We ran r²SCAN on an extra C atom in amorphous Ta50Si20N30 (in one cell, at the highest saddle of the easiest endless path, with nearby atoms Si 1.91, Ta 2.11, Ta 2.15, Ta 2.33, Ta 2.53 Å away, without zero-point energy) (remark: not checked against measurements; a cell of the glass isn't fully settled; the settled glass's own saddles weren't calculated, which makes the barrier unsure; a most stable site has a host atom moved to another place, and a lower one may have been missed; for H in metallic glasses such barriers are mostly above the measured ones; a learned potential made the glass) and found that its activation energy for diffusion Qd is 2.98 eV.
When an excess carbon atom in a-Ta4N5 (mean over cells, without zero-point energy) is calculated with r²SCAN (remark: not checked against measurements; a most stable site has a host atom moved to another place, and a lower one may have been missed; an unconverged hop may be higher; a cell of the glass isn't fully settled; the settled glass's own saddles weren't calculated, which makes the barrier unsure; for H in metallic glasses such barriers are mostly above the measured ones; a learned potential made the glass), the activation energy for diffusion Qd is 4.18 eV.
We ran RPBE on rescaled r2SCAN geometries on an excess nitrogen atom in a-TaC (in one cell, at the highest saddle of the easiest endless path, with nearby atoms C 1.46, Ta 1.93, Ta 1.96, Ta 2.46 Å away, without zero-point energy) (remark: not checked against measurements; a site's energy may be too low, if the glass itself settled; a most stable site has a host atom moved to another place, and a lower one may have been missed; for H in metallic glasses such barriers are mostly above the measured ones; a learned potential made the glass) and found that its activation energy for diffusion Qd is 3.69 eV.
When an excess chlorine atom in a-Ta4N (in one cell, at the highest saddle of the easiest endless path, with nearby atoms Ta 2.26, Ta 2.26, Ta 2.40, Ta 2.44 Å away, without zero-point energy) is calculated with PBEsol on rescaled r2SCAN geometries (remark: not checked against measurements; a most stable site has a host atom moved to another place, and a lower one may have been missed; for H in metallic glasses such barriers are mostly above the measured ones; a learned potential made the glass), the activation energy for diffusion Qd is 2.36 eV.
When an excess oxygen atom in a-Ni55W45 (in one cell, at the highest saddle of the easiest endless path, with nearby atoms Ni 1.85, W 2.04, W 2.05, W 2.07, Ni 2.14, W 2.49 Å away, without zero-point energy) is calculated with r²SCAN (remark: not checked against measurements; the glass itself settled at a site, which makes this unsure; a most stable site has a host atom moved to another place, and a lower one may have been missed; for H in metallic glasses such barriers are mostly above the measured ones; a learned potential made the glass), the activation energy for diffusion Qd is 1.79 eV.
When an extra N atom in amorphous Ru50Ta50 (in one cell, at the highest saddle of the easiest endless path, with nearby atoms Ta 2.01, Ru 2.02, Ta 2.03, Ta 2.31 Å away, without zero-point energy) is calculated with r²SCAN (remark: not checked against measurements; a most stable site has a host atom moved to another place, and a lower one may have been missed; for H in metallic glasses such barriers are mostly above the measured ones; a learned potential made the glass), the activation energy for diffusion Qd is 1.94 eV.